Calculated properties

Crystal & System & Method & Remark & Hf 4f7/2 binding energy (referenced to the vacuum level of the adsorbate-free surface, calibrated to one measured line) [eV] \\
\hline
bare (001) surface of monoclinic HfO2 & surface Hf atom (bonded to 6 O; 0.9 Å below the adsorbate-free surface's top heavy atom) beside reacted Si2H6 (split into H5Si2 (on Hf and O) and H (on Hf)), coverage 0.95 × 10¹⁴ cm⁻² & PBEsol ΔSCF on r²SCAN+rVV10 geometries & its lab check passed, but had no case like this; the surface is metastable, as it has a lower form; its calibration, in a metal, may not carry over; other products may be lower; less sure for a transition metal in a compound & 21.73 \\